Relaxed structures from a DFT study of these cases:
- interstitial C in CaSi (Cmcm)
- interstitial C next to a vacancy of Ca in CaSi (Cmcm)
- C on Si's site in CaSi (Cmcm)

They can include metastable forms and reference structures, such as a clean host or a free molecule. Learned potentials proposed many of the starting structures, and made any amorphous part.

A periodic cell (CCa96Si96), relaxed in r2SCAN:
193
Lattice="18.1687 0 0 -9.0843 10.7048 -11.6969 -9.0843 10.7048 11.6969" pbc="T T T"
Si 2.249 11.339 -10.705
Si -6.819 11.435 -10.727
Si -2.268 11.435 -10.726
Si 6.826 11.366 -10.72
Si 6.819 9.927 -8.758
Si -6.815 9.971 -8.772
Si -2.271 9.971 -8.771
Ca -9.111 12.189 -8.796
Ca -4.543 12.189 -8.783
Ca 0.023 12.185 -8.795
Ca 4.542 12.16 -8.813
Si 2.26 9.91 -8.75
Ca -11.37 14.571 -6.855
Ca 2.288 14.574 -6.856
Ca -4.543 9.238 -6.814
Ca -0.005 9.218 -6.816
Ca 4.543 9.205 -6.815
Ca 9.087 9.222 -6.82
Si 2.276 11.425 -6.838
Si 6.805 11.426 -6.835
Si -6.824 11.456 -6.838
Si -2.262 11.456 -6.838
Ca -6.826 14.572 -6.844
Ca -2.26 14.572 -6.843
Si 4.539 4.611 -4.859
Ca 2.264 6.824 -4.861
Ca 6.822 6.824 -4.861
Ca -2.256 6.86 -4.875
Ca 11.337 6.856 -4.875
Si -6.823 10.003 -4.882
Si -2.26 10.005 -4.882
Si 2.276 9.973 -4.875
Si 6.81 9.968 -4.875
Ca -9.099 12.195 -4.887
Ca -4.543 12.207 -4.892
Ca 0.016 12.199 -4.889
Ca 4.543 12.183 -4.885
Si -9.098 15.313 -4.887
Si -4.542 15.313 -4.889
Si 0.013 15.315 -4.888
Si 4.543 15.317 -4.886
Si -0.037 4.602 -4.847
Si 9.112 4.604 -4.849
Si 13.631 4.692 -4.848
Si -4.545 6.349 -3.014
Ca 2.25 3.867 -2.913
Ca 6.832 3.867 -2.912
Si -0.006 6.083 -2.924
Si 4.546 6.084 -2.917
Si 9.103 6.082 -2.92
Ca 0.009 9.247 -2.935
Ca 4.543 9.218 -2.923
Ca 9.08 9.24 -2.932
Ca -4.539 9.327 -2.936
Si 2.279 11.442 -2.926
Si 6.807 11.439 -2.926
Si -6.827 11.478 -2.935
Si -2.255 11.485 -2.936
Ca -11.363 14.57 -2.93
Ca -6.821 14.578 -2.934
Ca -2.263 14.581 -2.934
Ca 2.278 14.572 -2.931
Si -13.626 16.786 -2.931
Si -9.094 16.777 -2.932
Si -4.542 16.772 -2.934
Si 0.01 16.781 -2.933
Ca -2.487 3.829 -2.784
Ca 11.599 3.807 -2.759
Ca 13.604 1.197 -0.975
Ca -0.019 1.46 -0.975
Ca 4.541 1.478 -0.975
Ca 9.112 1.457 -0.975
C 13.372 3.447 -0.975
Si -0.088 4.616 -0.975
Si 4.535 4.611 -0.975
Si 9.144 4.612 -0.975
Si 13.763 5.17 -0.975
Ca 2.256 6.829 -0.975
Ca 6.835 6.828 -0.975
Ca -2.166 6.996 -0.975
Ca 11.289 6.97 -0.975
Si -6.824 10.03 -0.975
Si -2.257 10.044 -0.975
Si 2.275 9.971 -0.975
Si 6.809 9.97 -0.975
Ca -9.1 12.201 -0.975
Ca -4.542 12.222 -0.975
Ca 0.019 12.207 -0.975
Ca 4.543 12.187 -0.975
Si -9.095 15.314 -0.975
Si -4.542 15.315 -0.975
Si 0.011 15.319 -0.975
Si 4.542 15.321 -0.975
Ca -11.362 17.53 -0.975
Ca -6.821 17.507 -0.975
Ca -2.264 17.512 -0.975
Ca 2.276 17.532 -0.975
Ca -2.487 3.829 0.835
Ca 11.599 3.807 0.81
Ca 2.25 3.867 0.963
Ca 6.832 3.867 0.963
Si -0.006 6.083 0.974
Si 4.546 6.084 0.968
Si 9.103 6.082 0.97
Ca 0.009 9.247 0.986
Ca 4.543 9.218 0.973
Ca 9.08 9.24 0.983
Ca -4.539 9.327 0.986
Si 2.279 11.442 0.977
Si 6.807 11.439 0.977
Si -6.827 11.478 0.986
Si -2.255 11.485 0.987
Ca -11.363 14.57 0.981
Ca -6.821 14.578 0.984
Ca -2.263 14.581 0.984
Ca 2.278 14.572 0.981
Si -13.626 16.786 0.981
Si -9.094 16.777 0.982
Si -4.542 16.772 0.984
Si 0.01 16.781 0.983
Ca -13.627 19.925 0.975
Ca -9.107 19.895 0.982
Ca -4.543 19.867 0.997
Ca 0.016 19.903 0.981
Si -4.545 6.349 1.065
Si -0.037 4.602 2.898
Si 4.539 4.611 2.91
Si 9.112 4.604 2.899
Si 13.631 4.692 2.899
Ca 2.264 6.824 2.911
Ca 6.822 6.824 2.912
Ca -2.256 6.86 2.926
Ca 11.337 6.856 2.926
Si -6.823 10.003 2.933
Si -2.26 10.005 2.932
Si 2.276 9.973 2.925
Si 6.81 9.968 2.925
Ca -9.099 12.195 2.938
Ca -4.543 12.207 2.942
Ca 0.016 12.199 2.94
Ca 4.543 12.183 2.935
Si -9.098 15.313 2.938
Si -4.542 15.313 2.94
Si 0.013 15.315 2.938
Si 4.543 15.317 2.937
Ca -11.356 17.536 2.931
Ca -6.821 17.515 2.941
Ca -2.264 17.52 2.939
Ca 2.273 17.536 2.932
Si -4.542 6.098 4.874
Si -0.009 6.07 4.854
Si 4.543 6.078 4.858
Si 9.092 6.072 4.855
Ca -4.543 9.238 4.864
Ca -0.005 9.218 4.867
Ca 4.543 9.205 4.866
Ca 9.087 9.222 4.871
Si 2.276 11.425 4.889
Si 6.805 11.426 4.886
Si -6.824 11.456 4.889
Si -2.262 11.456 4.889
Ca -11.37 14.571 4.905
Ca -6.826 14.572 4.894
Ca -2.26 14.572 4.894
Ca 2.288 14.574 4.907
Si -13.627 16.802 4.873
Si -9.093 16.775 4.893
Si -4.541 16.782 4.889
Si 0.007 16.777 4.893
Ca -2.272 6.831 6.817
Ca 2.263 6.81 6.807
Ca 6.82 6.815 6.809
Ca 11.357 6.831 6.816
Si 2.26 9.91 6.8
Si 6.819 9.927 6.809
Si -6.815 9.971 6.822
Si -2.271 9.971 6.821
Ca -9.111 12.189 6.847
Ca -4.543 12.189 6.834
Ca 0.023 12.185 6.846
Ca 4.542 12.16 6.864
Ca -4.542 9.221 8.772
Ca -0.022 9.19 8.765
Ca 4.541 9.162 8.751
Ca 9.1 9.198 8.767
Si 2.249 11.339 8.755
Si -6.819 11.435 8.777
Si -2.268 11.435 8.777
Si 6.826 11.366 8.77
Si 2.229 9.876 10.722
Si 6.848 9.887 10.722
Si -6.808 9.963 10.722
Si -2.276 9.962 10.722

A periodic cell (CCa95Si96), relaxed in r2SCAN:
192
Lattice="18.1687 0 0 -9.0843 10.7048 -11.6969 -9.0843 10.7048 11.6969" pbc="T T T"
Si -2.271 11.45 -10.733
Si 6.813 11.366 -10.67
Si -6.852 11.464 -10.739
Si 2.31 11.464 -10.739
Si -6.82 9.985 -8.785
Si -2.271 9.981 -8.787
Si 2.278 9.985 -8.785
Ca -9.09 12.168 -8.753
Ca -4.558 12.193 -8.789
Ca 0.016 12.193 -8.789
Ca 4.548 12.168 -8.753
Si 6.813 9.919 -8.739
Ca -4.54 9.225 -6.829
Ca -0.003 9.225 -6.829
Ca 4.536 9.212 -6.812
Ca 9.09 9.212 -6.812
Si -6.817 11.442 -6.824
Si -2.271 11.443 -6.835
Si 2.275 11.442 -6.824
Si 6.813 11.424 -6.816
Ca -11.355 14.587 -6.797
Ca -6.82 14.573 -6.827
Ca -2.271 14.567 -6.843
Ca 2.278 14.573 -6.827
Si 4.533 4.615 -4.865
Si 9.093 4.615 -4.865
Si 0.01 4.663 -4.898
Si 13.617 4.663 -4.898
Ca 2.279 6.839 -4.866
Ca 6.813 6.827 -4.863
Ca 11.348 6.839 -4.866
Si -6.814 9.976 -4.877
Si -2.271 9.97 -4.883
Si 2.272 9.976 -4.877
Si 6.813 9.966 -4.861
Ca -9.086 12.187 -4.868
Ca -4.542 12.183 -4.88
Ca -0.001 12.183 -4.88
Ca 4.544 12.187 -4.868
Si -9.083 15.333 -4.861
Si -4.546 15.31 -4.884
Si 0.004 15.31 -4.884
Si 4.541 15.333 -4.861
Ca -2.271 6.752 -4.814
Si -4.6 6.132 -2.96
Si 0.058 6.132 -2.96
Ca 2.187 3.879 -2.925
Ca 6.813 3.874 -2.917
Ca 11.439 3.879 -2.925
Si 4.552 6.088 -2.923
Si 9.074 6.088 -2.923
Ca -4.537 9.223 -2.937
Ca -0.005 9.223 -2.937
Ca 4.541 9.224 -2.92
Ca 9.085 9.224 -2.92
Si -6.813 11.442 -2.924
Si -2.271 11.436 -2.928
Si 2.271 11.442 -2.924
Si 6.813 11.443 -2.92
Ca -11.355 14.58 -2.916
Ca -6.814 14.572 -2.924
Ca -2.271 14.564 -2.93
Ca 2.272 14.572 -2.924
Si -13.63 16.802 -2.917
Si -9.081 16.802 -2.917
Si -4.542 16.776 -2.928
Si 0 16.776 -2.928
C -2.271 4.024 -1.15
Si -0.494 4.514 -1.178
Si 14.121 4.514 -1.178
Ca -0.227 1.541 -1.047
Ca 4.52 1.496 -0.98
Ca 9.107 1.496 -0.98
Ca 13.853 1.541 -1.047
Si 4.476 4.613 -0.98
Si 9.151 4.613 -0.98
Ca -2.271 6.799 -1.025
Ca 6.813 6.832 -0.976
Ca 2.259 6.865 -0.981
Ca 11.368 6.865 -0.981
Si -6.81 9.975 -0.97
Si -2.271 9.969 -0.975
Si 2.268 9.975 -0.97
Si 6.813 9.973 -0.971
Ca -9.083 12.19 -0.972
Ca -4.541 12.18 -0.973
Ca -0.001 12.18 -0.973
Ca 4.541 12.19 -0.972
Si -9.084 15.328 -0.974
Si -4.545 15.31 -0.974
Si 0.003 15.31 -0.974
Si 4.541 15.328 -0.974
Ca -6.807 17.542 -0.973
Ca -2.271 17.508 -0.97
Ca 2.265 17.542 -0.973
Ca -11.355 17.551 -0.974
Ca 2.16 3.867 0.932
Ca 11.466 3.867 0.932
Si -4.532 6.058 0.95
Si -0.01 6.058 0.95
Ca 6.813 3.873 0.958
Si 4.538 6.087 0.966
Si 9.088 6.087 0.966
Ca -4.534 9.212 0.982
Ca -0.008 9.212 0.982
Ca 4.539 9.223 0.975
Ca 9.087 9.223 0.975
Si -6.814 11.443 0.979
Si -2.271 11.438 0.977
Si 2.272 11.443 0.979
Si 6.813 11.447 0.974
Ca -11.355 14.582 0.975
Ca -6.817 14.573 0.978
Ca -2.271 14.566 0.981
Ca 2.275 14.573 0.978
Si -13.628 16.799 0.97
Si -9.082 16.799 0.97
Si -4.544 16.778 0.978
Si 0.002 16.778 0.978
Ca -13.639 19.943 0.962
Ca -9.071 19.943 0.962
Ca -4.543 19.919 0.975
Ca 0.001 19.919 0.975
Ca -2.271 3.799 1.196
Si 4.52 4.605 2.9
Si 9.107 4.605 2.9
Ca -2.271 6.85 2.903
Ca 2.249 6.823 2.897
Ca 6.813 6.82 2.909
Ca 11.378 6.823 2.897
Si -6.814 9.975 2.928
Si -2.271 9.98 2.935
Si 2.272 9.975 2.928
Si 6.813 9.972 2.915
Ca -9.089 12.19 2.93
Ca -4.547 12.185 2.931
Ca 0.005 12.185 2.931
Ca 4.547 12.19 2.93
Si -9.086 15.336 2.923
Si -4.546 15.311 2.93
Si 0.004 15.311 2.93
Si 4.544 15.336 2.923
Ca -6.807 17.548 2.916
Ca -2.271 17.521 2.93
Ca 2.265 17.548 2.916
Ca -11.355 17.553 2.92
Si 0.005 4.641 2.956
Si 13.621 4.641 2.956
Si -4.542 6.096 4.894
Si 0 6.096 4.894
Si 4.533 6.067 4.853
Si 9.093 6.067 4.853
Ca -4.549 9.23 4.882
Ca 0.007 9.23 4.882
Ca 4.531 9.207 4.86
Ca 9.095 9.207 4.86
Si -6.831 11.449 4.882
Si -2.271 11.446 4.883
Si 2.289 11.449 4.882
Si 6.813 11.404 4.88
Ca -11.355 14.591 4.897
Ca -6.827 14.576 4.884
Ca -2.271 14.571 4.882
Ca 2.285 14.576 4.884
Si -13.633 16.809 4.859
Si -9.078 16.809 4.859
Si -4.544 16.782 4.879
Si 0.002 16.782 4.879
Ca 2.278 6.838 6.822
Ca 6.813 6.794 6.802
Ca 11.348 6.838 6.822
Ca -2.271 6.85 6.837
Si 6.813 9.841 6.762
Si -6.83 9.987 6.828
Si -2.271 9.978 6.832
Si 2.288 9.987 6.828
Ca -4.557 12.195 6.832
Ca 0.015 12.195 6.832
Ca -9.169 12.222 6.866
Ca 4.627 12.222 6.866
Si 6.813 11.22 8.724
Ca -4.559 9.239 8.777
Ca 0.017 9.239 8.777
Ca 4.535 9.199 8.77
Ca 9.091 9.199 8.77
Si -6.86 11.462 8.775
Si -2.271 11.452 8.776
Si 2.318 11.462 8.775
Si -6.843 9.994 10.719
Si -2.271 9.979 10.717
Si 2.3 9.994 10.719
Si 6.813 9.867 10.75

A periodic cell (CCa96Si95), relaxed in r2SCAN:
192
Lattice="18.1687 0 0 -9.0843 10.7048 -11.6969 -9.0843 10.7048 11.6969" pbc="T T T"
Si 6.814 11.448 -10.821
Si -6.829 11.446 -10.742
Si -2.271 11.443 -10.724
Si 2.284 11.445 -10.739
Si -6.822 9.974 -8.792
Si -2.272 9.971 -8.776
Si 2.28 9.972 -8.79
Si 6.815 9.977 -8.84
Ca -9.093 12.187 -8.807
Ca -4.548 12.189 -8.778
Ca 0.005 12.188 -8.777
Ca 4.553 12.186 -8.806
Si 6.814 11.438 -6.854
Ca -4.546 9.221 -6.829
Ca 0.004 9.221 -6.829
Ca 4.548 9.227 -6.847
Ca 9.08 9.228 -6.847
Si -6.82 11.438 -6.835
Si -2.271 11.44 -6.827
Si 2.277 11.437 -6.834
Ca -11.355 14.573 -6.828
Ca -6.814 14.574 -6.825
Ca -2.271 14.577 -6.819
Ca 2.273 14.573 -6.826
Si -0.008 4.595 -4.858
Si 4.542 4.622 -4.876
Si 9.085 4.622 -4.876
Si 13.634 4.595 -4.86
Ca -2.271 6.83 -4.871
Ca 2.267 6.832 -4.874
Ca 6.813 6.839 -4.876
Ca 11.359 6.832 -4.873
Si -6.817 9.968 -4.88
Si -2.271 9.968 -4.877
Si 2.275 9.968 -4.88
Si 6.814 9.968 -4.89
Ca -9.088 12.182 -4.883
Ca -4.545 12.183 -4.877
Ca 0.003 12.183 -4.877
Ca 4.547 12.181 -4.883
Si -9.086 15.318 -4.875
Si -4.542 15.318 -4.875
Si 0.001 15.317 -4.875
Si 4.544 15.318 -4.875
Ca -2.272 3.82 -2.924
Ca 2.269 3.867 -2.924
Ca 6.813 3.875 -2.924
Ca 11.359 3.866 -2.924
Si -4.535 6.076 -2.924
Si -0.009 6.077 -2.924
Si 4.542 6.091 -2.924
Si 9.085 6.09 -2.924
Ca -4.543 9.221 -2.924
Ca 0.001 9.221 -2.924
Ca 4.545 9.223 -2.924
Ca 9.082 9.224 -2.924
Si -6.817 11.435 -2.924
Si -2.271 11.437 -2.924
Si 2.276 11.435 -2.924
Si 6.814 11.435 -2.924
Ca -11.356 14.57 -2.924
Ca -6.816 14.569 -2.924
Ca -2.271 14.57 -2.924
Ca 2.275 14.568 -2.924
Si -13.624 16.787 -2.924
Si -9.088 16.787 -2.924
Si -4.55 16.781 -2.924
Si 0.009 16.779 -2.924
Ca -0.073 1.455 -1.078
Ca 4.544 1.488 -0.975
Ca 9.085 1.488 -0.976
Ca 13.672 1.47 -1.034
Si -0.008 4.595 -0.991
Si 4.542 4.622 -0.973
Si 9.085 4.622 -0.973
Si 13.634 4.595 -0.988
Ca -2.271 6.83 -0.978
Ca 2.267 6.832 -0.975
Ca 6.813 6.839 -0.972
Ca 11.359 6.832 -0.975
Si -6.817 9.968 -0.968
Si -2.271 9.968 -0.972
Si 2.275 9.968 -0.968
Si 6.814 9.968 -0.959
Ca -9.088 12.182 -0.966
Ca -4.545 12.183 -0.971
Ca 0.003 12.183 -0.972
Ca 4.547 12.181 -0.965
Si -9.086 15.318 -0.973
Si -4.542 15.318 -0.974
Si 0.001 15.317 -0.974
Si 4.544 15.318 -0.973
Ca -11.356 17.539 -0.975
Ca -6.818 17.536 -0.977
Ca 2.276 17.536 -0.977
Ca -2.269 17.557 -1.003
Ca -4.523 19.946 0.913
Ca -0.018 19.944 0.918
Ca -2.269 3.872 0.976
Ca 2.264 3.866 0.968
Ca 6.813 3.875 0.979
Ca 11.359 3.869 0.971
Si -4.539 6.078 0.969
Si -0.004 6.077 0.968
Si 4.541 6.092 0.978
Si 9.085 6.093 0.978
Ca -4.546 9.221 0.98
Ca 0.004 9.221 0.98
Ca 4.548 9.227 0.999
Ca 9.08 9.228 0.998
Si -6.82 11.438 0.986
Si -2.271 11.44 0.978
Si 2.277 11.437 0.986
Si 6.814 11.438 1.006
Ca -11.355 14.573 0.979
Ca -6.814 14.574 0.977
Ca -2.271 14.577 0.971
Ca 2.273 14.573 0.977
Si -13.625 16.791 0.976
Si -9.086 16.791 0.976
Si -4.542 16.802 0.963
Si 0 16.801 0.964
Ca -13.63 19.929 0.97
Ca -9.082 19.928 0.971
Si 0 4.617 2.924
Si 4.543 4.626 2.929
Si 9.084 4.626 2.929
Si 13.627 4.616 2.923
Ca -2.271 6.835 2.922
Ca 2.272 6.837 2.928
Ca 6.813 6.839 2.935
Ca 11.355 6.838 2.928
Si -6.822 9.974 2.943
Si -2.272 9.971 2.928
Si 2.28 9.972 2.942
Ca -4.548 12.189 2.93
Ca 0.005 12.188 2.929
Si -9.084 15.322 2.925
Si -4.541 15.331 2.919
Si -0.001 15.331 2.919
Si 4.543 15.321 2.925
Ca -11.356 17.54 2.926
Ca -6.812 17.542 2.921
Ca -2.271 17.544 2.913
Ca 2.27 17.542 2.921
Si 6.815 9.977 2.992
Ca -9.093 12.187 2.959
Ca 4.553 12.186 2.957
Si -4.541 6.087 4.873
Si -0.001 6.086 4.873
Si 4.542 6.098 4.886
Si 9.084 6.096 4.885
Ca -4.546 9.224 4.878
Ca 0.002 9.224 4.878
Ca 4.561 9.241 4.935
Ca 9.066 9.239 4.931
Si -6.829 11.446 4.893
Si -2.271 11.443 4.875
Si 2.284 11.445 4.89
Ca -11.354 14.577 4.872
Ca -6.82 14.571 4.881
Ca -2.271 14.58 4.87
Ca 2.275 14.574 4.877
Si -13.623 16.783 4.88
Si -9.088 16.782 4.88
Si -4.543 16.797 4.871
Si 0 16.798 4.871
Si 6.814 11.448 4.972
Ca -2.271 6.834 6.823
Ca 2.266 6.831 6.825
Ca 11.36 6.831 6.825
Si -6.817 9.974 6.832
Si -2.273 9.971 6.824
Si 2.269 9.973 6.832
Ca -4.541 12.193 6.824
Ca 0.001 12.193 6.824
Ca 6.815 6.852 6.851
Ca -9.157 12.159 6.927
Ca 4.587 12.174 6.882
Si 6.813 10.069 7.096
Ca -4.54 9.223 8.773
Ca -0.001 9.223 8.773
Ca 4.517 9.203 8.773
Ca 9.105 9.207 8.773
C 6.943 11.142 8.773
Si -6.819 11.447 8.773
Si -2.268 11.443 8.773
Si 2.293 11.449 8.773
Si 6.813 10.069 10.449
Si -6.817 9.974 10.714
Si -2.273 9.971 10.721
Si 2.269 9.973 10.714

A periodic cell (CCa95Si96), relaxed in r2SCAN:
192
Lattice="18.1687 0 0 -9.0843 10.7048 -11.6969 -9.0843 10.7048 11.6969" pbc="T T T"
Si -6.826 11.436 -10.708
Si 6.81 11.416 -10.718
Si -2.277 11.452 -10.732
Si 2.286 11.46 -10.738
Si -6.816 9.964 -8.772
Si -2.272 9.979 -8.787
Si 2.276 9.986 -8.787
Si 6.814 9.97 -8.767
Ca -9.086 12.18 -8.756
Ca -4.54 12.182 -8.766
Ca 0.004 12.194 -8.788
Ca 4.545 12.195 -8.778
Ca -4.547 9.227 -6.841
Ca -0.001 9.221 -6.826
Ca 4.553 9.242 -6.846
Ca 9.084 9.22 -6.818
Si -6.811 11.429 -6.815
Si 6.813 11.438 -6.815
Si -2.273 11.451 -6.839
Si 2.278 11.469 -6.846
Ca -11.37 14.567 -6.77
Ca -6.795 14.558 -6.762
Ca -2.258 14.574 -6.824
Ca 2.272 14.584 -6.829
Ca 2.368 6.912 -5.054
Ca -2.36 6.802 -4.987
Si 4.523 4.623 -4.882
Si 9.065 4.622 -4.875
Si 13.59 4.637 -4.907
Ca 6.798 6.834 -4.878
Ca 11.345 6.832 -4.877
Si -6.81 9.958 -4.87
Si -2.275 9.978 -4.9
Si 2.283 10.01 -4.905
Si 6.81 9.965 -4.871
Ca -9.082 12.18 -4.863
Ca -4.535 12.173 -4.868
Ca 0.001 12.183 -4.885
Ca 4.542 12.194 -4.872
Si -4.527 15.313 -4.859
Si 0.005 15.321 -4.877
Si 4.531 15.33 -4.863
Si -9.084 15.326 -4.82
Si 0.019 6.32 -3.504
Ca 0.012 9.228 -2.96
Ca 6.785 3.883 -2.923
Ca 11.354 3.894 -2.928
Ca 2.069 4.041 -2.906
Si -4.549 6.07 -2.946
Si 4.501 6.097 -2.933
Si 9.064 6.089 -2.927
Ca -4.516 9.18 -2.925
Ca 4.526 9.221 -2.927
Ca 9.082 9.217 -2.923
Si -6.804 11.425 -2.923
Si -2.264 11.416 -2.928
Si 2.272 11.444 -2.928
Si 6.808 11.435 -2.923
Ca -11.364 14.573 -2.915
Ca -6.805 14.564 -2.913
Ca -2.261 14.56 -2.925
Ca 2.266 14.573 -2.927
Si -13.636 16.805 -2.923
Si -9.084 16.8 -2.908
Si -4.531 16.785 -2.92
Si 0.001 16.787 -2.926
C 0.178 5.83 -1.837
Ca -2.074 6.63 -1.097
Ca -0.059 1.479 -0.985
Ca 4.51 1.514 -0.983
Ca 9.085 1.498 -0.981
Ca 13.7 1.532 -1.021
Si 4.504 4.633 -0.964
Si 9.073 4.626 -0.977
Si 13.649 4.642 -0.97
Ca 6.793 6.836 -0.975
Ca 11.364 6.829 -0.984
Si -2.253 9.923 -0.986
Si -6.805 9.956 -0.976
Si 2.268 9.97 -0.973
Si 6.806 9.965 -0.974
Ca -9.082 12.179 -0.98
Ca -4.527 12.16 -0.98
Ca -0.001 12.167 -0.978
Ca 4.534 12.183 -0.975
Si -9.085 15.326 -0.99
Si -4.532 15.307 -0.981
Si 0.002 15.313 -0.98
Si 4.531 15.324 -0.984
Ca -6.802 17.548 -0.985
Ca -2.265 17.524 -0.973
Ca 2.261 17.549 -0.981
Ca -11.365 17.555 -0.986
Ca 2.202 6.847 -0.904
Si 0.091 4.531 -0.616
Ca -11.365 14.571 0.947
Ca -6.807 14.562 0.945
Si -9.085 16.797 0.926
Ca 6.803 3.879 0.972
Ca 11.373 3.881 0.959
Si -4.523 6.105 0.97
Si 4.539 6.095 0.999
Si 9.086 6.093 0.971
Ca -4.518 9.198 0.965
Ca -0.004 9.197 0.987
Ca 4.533 9.22 0.981
Ca 9.086 9.221 0.971
Si -6.806 11.43 0.968
Si -2.26 11.407 0.967
Si 2.265 11.432 0.979
Si 6.809 11.441 0.969
Ca -2.263 14.555 0.966
Ca 2.263 14.567 0.966
Si -13.641 16.797 0.955
Si -4.53 16.782 0.959
Si 0 16.781 0.97
Ca -13.637 19.941 0.96
Ca -9.081 19.943 0.957
Ca -4.543 19.931 0.967
Ca 0.001 19.923 0.978
Ca 2.328 3.829 1.103
Ca -2.291 3.851 1.057
Si 0.026 6.009 1.214
Si -9.086 15.325 2.837
Si 9.09 4.62 2.915
Si 13.622 4.637 2.93
Ca 6.818 6.837 2.928
Ca 11.36 6.843 2.921
Si -6.811 9.969 2.923
Si -2.268 9.963 2.938
Si 2.271 9.97 2.938
Si 6.811 9.974 2.918
Ca -9.087 12.193 2.918
Ca -4.538 12.175 2.912
Ca 0.001 12.179 2.927
Ca 4.537 12.186 2.922
Si -4.531 15.305 2.895
Si -0.004 15.314 2.92
Si 4.526 15.324 2.897
Ca -11.368 17.549 2.876
Ca -6.797 17.549 2.858
Ca -2.262 17.534 2.911
Ca 2.254 17.542 2.907
Si 4.564 4.62 2.951
Ca -2.27 6.832 2.967
Ca 2.285 6.836 3.001
Si 0.005 4.569 3.097
Si -9.07 16.8 4.726
Ca -11.374 14.577 4.838
Ca -6.803 14.568 4.816
Si -13.667 16.798 4.835
Si -4.514 16.782 4.835
Si -4.547 6.097 4.889
Si 4.555 6.086 4.898
Si 9.091 6.087 4.869
Ca -4.552 9.235 4.887
Ca 0.003 9.226 4.895
Ca 4.543 9.227 4.882
Ca 9.087 9.227 4.87
Si -6.827 11.447 4.864
Si -2.276 11.443 4.876
Si 6.81 11.423 4.871
Si 2.281 11.451 4.882
Ca -2.276 14.571 4.871
Ca 2.264 14.572 4.875
Si -0.007 16.789 4.868
Si 0.001 6.082 4.959
Si -9.062 15.318 6.588
Ca 6.823 6.825 6.822
Ca 11.348 6.848 6.824
Ca -2.278 6.85 6.848
Si 6.815 9.918 6.802
Si -6.832 10.005 6.83
Si -2.281 9.982 6.831
Si 2.282 9.989 6.83
Ca -9.152 12.23 6.843
Ca -4.571 12.216 6.829
Ca -0.001 12.197 6.826
Ca 2.282 6.843 6.851
Ca 4.607 12.233 6.863
Ca -4.563 9.25 8.772
Ca 0.003 9.241 8.775
Ca 4.542 9.223 8.772
Ca 9.088 9.225 8.769
Si 6.817 11.335 8.772
Si -6.85 11.497 8.771
Si -2.284 11.46 8.772
Si 2.292 11.467 8.771
Si 6.814 9.914 10.742
Si -6.831 10 10.715
Si -2.281 9.985 10.715
Si 2.284 9.992 10.715
